Relaxed structures from a DFT study of these cases:
- bulk polar (Pca21) Hf0.5Zr0.5O2; ordered alloy, stress-free
- bulk rock-salt TiN; stress-free
- a shorted capacitor of polar (Pca21) Hf0.5Zr0.5O2 (001) between Ti-ended TiN(111) electrodes; 8 cation planes thick, ordered alloy, rock-salt TiN strained to fit the film, abrupt single-domain model

They can include metastable forms, forms that only their symmetry keeps from distorting, and reference structures, such as a clean host or a free molecule. Many lattices were held, and may come from another functional. Learned potentials proposed many of the starting structures, and made any amorphous part.

A periodic stack of film and electrode (21 Hf, 30 N, 102 O, 40 Ti, 6 W and 21 Zr atoms), relaxed in r2SCAN+rVV10 with its third lattice vector free:
220
Lattice="5.2453 0 0 0.0046 15.1053 0 0.6862 0.0383 30.0272" pbc="T T T"
Zr 2.546 2.435 0.001
Hf 5.169 4.944 0.005
Zr 2.508 7.537 -0.003
Hf 5.192 9.903 0.074
Zr 2.565 12.548 0.102
O 3.45 5.874 0.626
O 0.801 1.498 0.691
O 0.817 6.58 0.712
O 3.42 0.782 0.79
O 3.455 10.917 0.779
O 0.815 11.548 0.774
O 4.095 3.455 1.064
O 1.462 3.913 1.063
O 4.101 8.51 1.134
O 1.441 13.956 1.143
O 1.464 8.946 1.244
O 4.12 13.56 1.212
Hf 0.213 2.51 2.458
Zr 2.841 4.882 2.454
Hf 0.246 7.568 2.523
Hf 0.228 12.596 2.538
Zr 2.854 9.914 2.568
Zr 2.854 14.938 2.552
O 1.969 1.56 3.148
O 4.615 5.849 3.133
O 4.615 0.833 3.211
O 1.993 6.587 3.156
O 4.647 10.873 3.208
O 2.013 11.647 3.178
O 3.904 3.495 3.668
O 1.262 3.906 3.668
O 3.935 8.506 3.734
O 1.275 13.978 3.743
O 1.288 8.936 3.772
O 3.931 13.55 3.76
Zr 2.505 2.515 5.008
Hf 5.129 4.854 4.991
Zr 2.507 7.547 5.058
Hf 5.134 9.888 5.062
Zr 2.512 12.585 5.072
Hf 5.132 14.929 5.051
O 3.346 0.778 5.649
O 3.363 5.805 5.634
O 3.345 10.83 5.65
O 0.734 1.547 5.677
O 0.722 6.573 5.664
O 0.722 11.62 5.683
O 4.076 3.473 6.234
O 1.427 3.906 6.233
O 4.065 8.5 6.279
O 1.422 8.932 6.292
O 4.071 13.546 6.287
O 1.423 13.978 6.279
Hf 0.228 2.532 7.534
Zr 2.848 4.866 7.539
Hf 0.224 7.563 7.563
Zr 2.848 9.901 7.585
Hf 0.232 12.597 7.57
Zr 2.851 14.939 7.572
O 2.008 6.61 8.148
O 2.026 11.665 8.138
O 4.64 0.799 8.17
O 2.004 1.586 8.161
O 4.627 5.829 8.182
O 4.653 10.845 8.158
O 3.931 3.481 8.783
O 1.284 3.916 8.784
O 3.941 8.5 8.805
O 1.287 8.942 8.814
O 3.94 13.548 8.806
O 1.304 13.983 8.802
Zr 2.499 2.542 10.073
Hf 5.118 4.858 10.067
Zr 2.496 7.559 10.087
Hf 5.115 9.89 10.084
Zr 2.511 12.576 10.104
Hf 5.141 14.912 10.063
O 3.347 0.777 10.648
O 3.298 10.778 10.578
O 0.673 11.667 10.612
O 0.714 1.564 10.687
O 3.334 5.804 10.684
O 0.695 6.608 10.668
O 4.054 3.479 11.326
O 1.413 3.929 11.322
O 4.023 8.495 11.332
O 1.397 8.952 11.344
O 4.076 13.543 11.319
O 1.404 14 11.32
Zr 2.869 14.966 12.543
Hf 5.473 2.52 12.562
Zr 2.851 4.895 12.621
Hf 5.456 7.575 12.57
Zr 2.857 9.901 12.609
Hf 5.504 12.551 12.574
O 2.15 11.791 12.891
O 4.716 10.733 12.976
O 2.047 1.631 13.127
O 1.997 6.653 13.142
O 4.656 0.774 13.188
O 4.683 5.789 13.163
O 1.294 3.898 13.848
O 4.007 13.56 13.799
O 3.969 3.432 13.863
O 3.961 8.45 13.874
O 1.284 8.927 13.889
O 1.374 14.055 13.855
Zr 2.556 12.624 14.948
Zr 2.514 2.535 15.051
Hf 5.136 4.86 15.07
Zr 2.436 7.58 15.138
Hf 5.074 9.827 15.109
O 3.089 10.635 15.114
O 0.557 11.834 15.052
Hf 5.113 14.816 15.074
O 3.122 5.597 15.309
O 0.616 1.565 15.51
O 3.24 0.696 15.577
O 0.61 6.613 15.755
O 1.353 3.836 16.398
O 3.936 8.325 16.407
O 1.376 9.028 16.414
O 4.026 13.588 16.407
O 4.015 3.531 16.459
O 1.419 13.806 16.477
O 4.598 10.767 17.023
W 2.543 10.4 17.062
W 0.779 11.995 17.155
W 5.513 2.404 17.293
W 3.105 5.231 17.318
W 2.944 14.91 17.473
W 4.773 6.892 17.558
O 4.344 1.043 17.812
O 1.822 1.376 17.829
O 1.436 6.092 18.221
O 0.484 3.164 19.036
O 3.326 7.62 19.013
O 3.085 10.454 19.004
O 3.104 13.486 18.974
O 3.189 4.302 19.05
O 0.546 8.98 19.086
O 0.53 12.05 19.093
O 0.597 14.811 19.151
Ti 1.518 1.329 19.913
Ti 1.434 7.384 19.852
Ti 4.081 15.06 19.913
Ti 1.427 4.521 20.113
Ti 4.068 5.995 20.089
Ti 4.11 9.011 20.147
Ti 4.058 2.993 20.226
Ti 1.404 10.435 20.165
Ti 3.98 12.032 20.156
Ti 1.452 13.517 20.23
N 4.977 1.434 21.211
N 2.276 2.955 21.239
N 2.314 6.019 21.237
N 4.933 4.474 21.291
N 4.945 7.477 21.265
N 2.298 8.963 21.269
N 4.91 10.519 21.295
N 2.295 11.98 21.307
N 4.894 13.529 21.287
N 2.33 15.052 21.26
Ti 0.601 2.969 22.437
Ti 3.153 1.433 22.453
Ti 3.204 4.477 22.463
Ti 0.539 5.975 22.457
Ti 3.129 7.492 22.479
Ti 0.56 8.979 22.468
Ti 3.197 10.547 22.488
Ti 0.594 11.959 22.489
Ti 3.186 13.514 22.473
Ti 5.762 15.072 22.466
N 1.426 1.459 23.678
N 4.056 2.954 23.687
N 1.44 4.479 23.692
N 4.061 5.978 23.706
N 1.42 7.466 23.713
N 4.056 8.97 23.701
N 1.445 10.479 23.712
N 4.062 12.019 23.697
N 1.423 13.542 23.694
N 4.044 15.062 23.677
Ti 4.942 1.459 24.913
Ti 2.298 2.951 24.939
Ti 2.323 8.992 24.926
Ti 4.915 10.482 24.923
Ti 2.309 12.027 24.941
Ti 4.901 13.556 24.893
Ti 2.329 15.052 24.886
Ti 4.917 4.468 24.958
Ti 2.31 5.975 24.951
Ti 4.953 7.469 24.962
N 3.162 1.454 26.118
N 5.824 2.978 26.14
N 3.21 10.511 26.095
N 5.823 12.008 26.079
N 3.165 13.538 26.092
N 5.769 15.052 26.119
N 3.202 4.446 26.177
N 5.788 5.972 26.157
N 3.179 7.473 26.153
N 5.798 8.98 26.154
Ti 4.112 2.897 27.234
Ti 1.464 4.5 27.219
Ti 1.494 10.482 27.189
Ti 4.098 12.018 27.17
Ti 1.423 13.556 27.199
Ti 1.359 1.443 27.259
Ti 4.064 5.966 27.297
Ti 1.44 7.477 27.315
Ti 4.002 9.013 27.284
Ti 3.915 15.045 27.272
O 2.391 12.053 28.341
O 5.013 10.569 28.35
O 4.907 1.326 28.485
O 2.132 14.982 28.523
O 2.134 9.069 28.622
O 4.804 13.574 28.562
Hf 5.778 15.03 29.985

A periodic stack of film and electrode (21 Hf, 30 N, 102 O, 40 Ti, 6 W and 21 Zr atoms), relaxed in r2SCAN+rVV10 with its third lattice vector free:
220
Lattice="5.2453 0 0 0.0046 15.1053 0 -1.8644 4.9922 30.0872" pbc="T T T"
O 3.124 1.098 0.515
O 3.151 11.117 0.548
O 0.499 11.536 0.537
O 0.519 1.517 0.56
O 3.248 6.2 0.604
O 0.616 6.436 0.641
O 1.813 3.592 1.247
O 4.44 9.022 1.246
O 1.879 13.532 1.271
O 4.512 14.192 1.269
O 4.469 4.023 1.38
O 1.835 8.584 1.394
Hf 0.227 12.745 2.343
Zr 2.847 14.992 2.334
Hf 0.266 2.545 2.414
Zr 2.892 10.087 2.414
Zr 2.754 4.926 2.469
Hf 0.145 7.711 2.478
O 1.887 1.529 3.219
O 4.521 11.118 3.248
O 1.856 11.621 3.245
O 4.489 1.028 3.27
O 4.444 6.075 3.267
O 1.81 6.572 3.255
O 3.824 3.626 3.72
O 1.192 3.955 3.695
O 3.847 8.674 3.7
O 1.197 9.013 3.73
O 3.867 13.679 3.672
O 1.225 14.056 3.673
Zr 2.499 2.565 4.944
Hf -0.152 4.978 4.934
Zr 2.484 7.627 4.936
Zr 2.496 12.677 4.921
Hf -0.134 15.033 4.924
Hf -0.126 10.037 4.953
O 3.38 11.023 5.744
O 0.746 1.552 5.773
O 3.373 5.985 5.758
O 0.748 6.594 5.792
O 0.767 11.635 5.8
O 3.391 16.041 5.765
O 4.095 3.62 6.236
O 1.452 3.935 6.225
O 4.102 8.665 6.239
O 4.096 13.681 6.237
O 1.452 14.017 6.229
O 1.461 8.977 6.251
Hf 0.182 2.608 7.48
Zr 2.791 4.962 7.478
Hf 0.19 7.662 7.484
Zr 2.808 10.023 7.48
Hf 0.199 12.697 7.493
Zr 2.807 15.032 7.485
O 1.92 1.6 8.267
O 4.531 6.03 8.309
O 1.904 6.628 8.308
O 4.558 11.048 8.306
O 1.932 11.686 8.289
O 4.53 16.084 8.326
O 3.844 3.63 8.761
O 1.205 3.964 8.766
O 3.856 8.672 8.787
O 1.217 9.006 8.795
O 3.859 13.692 8.793
O 1.214 14.049 8.792
Zr 2.498 2.572 10.017
Hf -0.129 4.976 9.991
Zr 2.504 7.648 10.017
Hf -0.131 10.005 10.02
Zr 2.489 12.693 10.039
Hf -0.16 15.031 10.041
O 3.405 6.01 10.833
O 3.392 11.019 10.837
O 0.764 11.638 10.826
O 0.714 16.698 10.782
O 0.782 6.586 10.892
O 3.39 16.062 10.906
O 4.079 3.639 11.257
O 1.44 3.954 11.302
O 4.119 8.651 11.344
O 1.475 8.987 11.344
O 1.427 14.032 11.333
O 4.066 13.682 11.355
Hf 0.165 2.634 12.508
Zr 2.81 4.971 12.525
Hf 0.243 7.664 12.571
Zr 2.855 10.011 12.577
Hf 0.201 12.665 12.553
Zr 2.784 14.985 12.668
O 1.84 16.708 13.194
O -0.688 6.047 13.431
O -0.636 10.978 13.393
O 1.952 11.675 13.373
O 1.922 6.594 13.464
O -0.837 16.231 13.608
O 3.904 3.651 13.741
O 1.282 3.917 13.838
O 1.141 14.049 13.838
O 3.945 8.614 13.9
O 1.326 9.007 13.903
O 3.939 13.553 13.871
Zr 2.607 17.479 14.931
Hf -0.058 4.919 15.022
Hf -0.126 9.95 15.115
Zr 2.416 12.799 15.1
Zr 2.53 7.65 15.154
Hf -0.415 14.987 15.177
O 0.991 16.395 15.99
O 1.236 6.214 16.127
O 1.157 11.32 16.101
O 3.798 11.296 16.055
O 3.937 3.787 16.159
O 3.868 6.296 16.166
O 0.984 13.789 16.342
O 1.324 3.68 16.375
O 1.228 8.782 16.428
O 3.893 8.806 16.43
O 3.76 16.418 16.476
O 3.723 13.759 16.595
Zr 2.258 15.186 17.217
Zr 2.588 5.005 17.414
Hf -0.038 7.401 17.38
Hf -0.15 12.348 17.42
Hf -0.097 17.755 17.417
Zr 2.553 10.104 17.528
O 0.76 10.732 18.676
O 3.418 11.976 18.709
O 0.853 16.42 18.714
O 3.424 18.099 18.681
O 0.726 13.558 18.878
O 3.322 15.065 18.968
Ti -1.009 4.514 19.955
Ti 1.597 6.057 19.994
Ti -0.988 10.52 20.023
Ti 1.708 18.102 19.989
Ti -1.061 7.517 20.064
Ti 1.534 9.099 20.057
Ti 1.625 12.05 20.089
Ti -1.026 13.564 20.123
Ti 1.551 15.067 20.141
Ti -1.025 16.588 20.072
N 2.489 4.522 21.122
N -0.149 6.027 21.1
N 2.429 7.554 21.109
N -0.11 18.095 21.12
N -0.187 9.03 21.162
N 2.479 10.542 21.194
N -0.146 12.047 21.193
N 2.46 13.566 21.222
N -0.173 15.075 21.227
N 2.482 16.593 21.179
Ti 0.711 4.516 22.29
Ti 3.344 6.006 22.34
Ti 0.712 7.528 22.335
Ti 3.333 9.038 22.342
Ti 3.355 18.121 22.329
Ti 0.687 10.544 22.393
Ti 3.34 12.053 22.397
Ti 0.725 13.556 22.409
Ti 3.363 15.079 22.386
Ti 0.737 16.598 22.382
N -1.01 4.52 23.557
N 1.606 6.015 23.564
N -1.036 7.518 23.583
N 1.575 9.029 23.604
N -1.046 10.523 23.618
N 1.578 12.056 23.626
N -1.043 13.566 23.63
N 1.597 15.094 23.61
N -1.01 16.614 23.587
N 1.614 18.113 23.567
Ti 2.488 4.467 24.777
Ti -0.133 6.013 24.804
Ti 2.483 7.543 24.814
Ti 2.429 10.544 24.841
Ti -0.135 15.059 24.834
Ti 2.488 16.596 24.829
Ti -0.143 18.15 24.795
Ti -0.194 9 24.851
Ti -0.195 12.052 24.851
Ti 2.426 13.598 24.863
N 0.756 4.492 26.009
N 3.412 5.974 25.977
N 0.714 7.503 25.997
N 0.726 10.539 26.031
N 3.345 12.056 26.038
N 3.337 15.102 26.016
N 0.789 16.642 25.989
N 3.379 18.129 26.015
N 3.244 8.987 26.058
N 0.62 13.613 26.075
Ti 1.63 5.994 27.078
Ti -1.065 10.429 27.138
Ti 1.55 12.164 27.141
Ti -0.99 16.623 27.081
Ti 1.489 9.006 27.207
Ti -1.14 13.592 27.204
Ti 1.684 18.136 27.219
Ti -0.942 19.59 27.221
Ti -1.008 7.527 27.32
Ti 1.62 15.083 27.337
O -0.013 6.002 28.244
O 2.47 10.827 28.241
O 2.613 16.611 28.249
O -0.156 11.751 28.257
O 2.751 6.723 28.448
O 0.123 15.889 28.457
O -1.101 9.018 28.871
O 1.531 13.584 28.867
O 1.448 18.736 29.149
O -1.173 18.98 29.147
O 1.489 8.77 29.199
O -1.128 13.838 29.194
W 2.695 5.112 29.624
W 0.114 7.496 29.646
W 2.742 15.115 29.65
W 0.073 17.495 29.628
W 0.221 12.578 29.949
W 2.842 10.041 29.956
